Compound; Case; Functional; Remark; Mean bond distance of the stretching bonds [Å]
Si(100)-(2×1), with one H on each dimer atom; band of the symmetric C-H stretch of CH3 bonded to Si (3 modes per cell) at the reacting site after the step Si-H* + SiMe3Cl → Si-SiMe3* + HCl, 1.2 nm² cell; DFT (PBEsol); the product may have lower forms; 1.104
α-quartz SiO2(0001) with 9.7 geminal silanols per nm²; "band of the O-H stretch of hydrogen-bonded OH bonded to Si (the lower in wavenumber of 2 such; 7 modes per cell), 1.4 nm² cell"; DFT (PBEsol); -; 1.000